Simulation summary

Compound	Case	Theory	Remark	Product Mayer bond order for the newly created Ru–O bond
gas-phase reaction Ru(C6H6) + Si(OH)4 → RuH(OSi(OH)3)(C6H6)	second reactant: a molecular model of a silanol, in a model with no Si-H; surface modeled: silica	ωB97X-D3(BJ)	the new group bends back onto the metal, which a surface may not allow	0.50